Simulation summary

Calculations on Ti at the Σ9 (114)[1-10] symmetric tilt grain boundary in fcc Ir (substituting for Ir, 0.8 solute atoms per nm²) with PBEsol with spin–orbit coupling + Landauer transport (remark: the same calculation in r2SCAN missed its lab check on pure metals' clean boundaries; a lower structure may exist; may not be converged) yield an added area-specific resistance vs. the undoped boundary of 0.037 fΩ m², an AR of 0.622 fΩ m², an average reflection probability R of 54.7 % and a specific Landauer conductance (per unit area) of 0.8803 ×10¹⁵ S/m².